First-principles data

Compound & Space group & Case & Theory & Remark & Result \\
\hline
trigonal Br6 Ge1 Sb1 Tl1 & P312 & neutral O at an interstitial site (Oᵢ), cell size N_atoms = 27 & r2SCANh & - & calculated maximum gap around the Fermi energy 2.253 eV \\
tetragonal Au1 Cs5 O2 Se1 & P4/mmm & neutral Se-on-Au antisite defect (SeAu), cell size N_atoms = 36 & HSE06 & doubtful: differences from other cells or methods may come from unequal k-meshes, smearings or other settings & calculated maximum gap around the Fermi energy 1.165 eV; calculated energy gap between occupied and unoccupied states 1.165 eV \\
TlSbO3 & R-3 & neutral Sb interstitial, 30-atom cell & HSE06 & - & calculated maximum gap around the Fermi energy 2.170 eV; calculated energy gap between occupied and unoccupied states 0.000 eV \\
orthorhombic Mg1 O3 V1 & Cmcm & - & RS-DDH & - & calculated maximum gap around the Fermi energy 5.093 eV; calculated energy gap between occupied and unoccupied states 5.093 eV; highest spin moment of any atom 1.018 μB \\